First-principles data

LDA run on WMoSe2Te2 (P3m1) finished: computed band-gap energy = 0.62 eV